Nb₃Ta₃Te₂ [R32], SL with (m, n) = (1, 1) by WC -> density of electronic states g(E) within roughly 0.4 eV on either side of the Fermi level 0.538 states/eV per atom
Ti6TaNb [Pmm2], 1 + 1 superlattice by TASK -> density of electronic states g(E) within roughly 0.4 eV on either side of the Fermi level 1.102 states/eV per atom
V₄Mo [I4/m] by DFT-LDA -> density of electronic states g(E) within roughly 0.4 eV on either side of the Fermi level 1.356 states/eV per atom
Ni₃RuFeCa [P6/mmm], SL with (m, n) = (1, 1) by DFT-LDA -> density of electronic states g(E) within roughly 0.4 eV on either side of the Fermi level 1.240 states/eV per atom, spin polarization near E_F -37.90 %, largest atomic spin magnetic moment 2.665 μ_B
Ir₂Ru₃Cu₃ [P-3m1], SL with (m, n) = (2, 2) by r²SCAN -> density of electronic states g(E) within roughly 0.4 eV on either side of the Fermi level 0.801 states/eV per atom
AlAuNiHf [P-3m1] by r²SCAN -> density of electronic states g(E) within roughly 0.4 eV on either side of the Fermi level 0.418 states/eV per atom
Cu3Au-type Ir₃Ti by r²SCAN+rVV10 -> density of electronic states g(E) within roughly 0.4 eV on either side of the Fermi level 0.675 states/eV per atom
In₂Ni₂Co₂CdMg [P-4m2], SL with (m, n) = (1, 1) by DFT-LDA -> density of electronic states g(E) within roughly 0.4 eV on either side of the Fermi level 0.646 states/eV per atom, largest atomic spin magnetic moment 0.000 μ_B
AuPdLi [Imma], SL with (m, n) = (1, 1) by WC -> density of electronic states g(E) within roughly 0.4 eV on either side of the Fermi level 0.375 states/eV per atom
NbGeO₄ [P-42₁m], SL with (m, n) = (2, 2) by DFT-LDA -> density of electronic states g(E) within roughly 0.4 eV on either side of the Fermi level 0.308 states/eV per atom
CrMnB₂ [I-4m2], SL with (m, n) = (1, 1) by optB88-vdW -> density of electronic states g(E) within roughly 0.4 eV on either side of the Fermi level 0.672 states/eV per atom, spin polarization near E_F 14.13 %, largest atomic spin magnetic moment 1.544 μ_B
hcp Pd [P63/mmc] by HSE -> density of electronic states g(E) within roughly 0.4 eV on either side of the Fermi level 1.347 states/eV per atom
Zn₂AuCdY₄ [Pmm2], SL with (m, n) = (1, 1) by r²SCAN -> density of electronic states g(E) within roughly 0.4 eV on either side of the Fermi level 0.697 states/eV per atom
Zn₂SiGeP₄ [Pm], SL with (m, n) = (1, 1) by r²SCAN+D3(BJ) -> density of electronic states g(E) within roughly 0.4 eV on either side of the Fermi level 0.112 states/eV per atom
Ga₂Au₂Ba [P4/nmm] by HSE -> density of electronic states g(E) within roughly 0.4 eV on either side of the Fermi level 0.456 states/eV per atom
AmOBr [P4/nmm] by TM (remark: doubtful) -> density of electronic states g(E) within roughly 0.4 eV on either side of the Fermi level 1.325 states/eV per atom, spin polarization near E_F 100 %
MgLaGa4 [F-43m] by r²SCAN+SOC -> density of electronic states g(E) within roughly 0.4 eV on either side of the Fermi level 0.646 states/eV per atom
NiCoPdMoGe₂ [P4mm], SL with (m, n) = (1, 1) by rSCAN (remark: doubtful: the average over energy may be far from the value at the Fermi level itself, and can even change the other way) -> density of electronic states g(E) within roughly 0.4 eV on either side of the Fermi level 0.792 states/eV per atom
AgPdRhHf [Pmmm] by SCAN -> density of electronic states g(E) within roughly 0.4 eV on either side of the Fermi level 0.239 states/eV per atom
Cu₂HgSbSe₄ [I-42m] by HSE (remark: doubtful: the average over energy may be far from the value at the Fermi level itself, and can even change the other way) -> density of electronic states g(E) within roughly 0.4 eV on either side of the Fermi level 0.275 states/eV per atom
MoSnTa₂S₆Se₂ [Pm], SL with (m, n) = (2, 2) by rev-vdW-DF2 -> density of electronic states g(E) within roughly 0.4 eV on either side of the Fermi level 0.459 states/eV per atom
SnZrSSe₃ [Cm] by BEEF-vdW -> density of electronic states g(E) within roughly 0.4 eV on either side of the Fermi level 0.252 states/eV per atom
HfCrN₂ [I4₁/amd] by HSE -> density of electronic states g(E) within roughly 0.4 eV on either side of the Fermi level 0.201 states/eV per atom, spin polarization near E_F 5.44 %, largest atomic spin magnetic moment 2.807 μ_B
SnTe₂ [P-3m1] by r²SCAN+D3(BJ) -> density of electronic states g(E) within roughly 0.4 eV on either side of the Fermi level 0.505 states/eV per atom